1. O occupying interstitial sites beneath the TiN(100) surface, O: 1.4 at./nm², strongest-binding site 2.15–4.3 Å deep: rev-vdW-DF2 wavenumber ν̃ of the lowest of three localised oxygen vibrations in a static lattice 627 cm-1, intermediate frequency among the three frozen-host vibrational modes of the oxygen atom 684 cm-1, highest of the three vibrational frequencies of O (host atoms fixed) 703 cm-1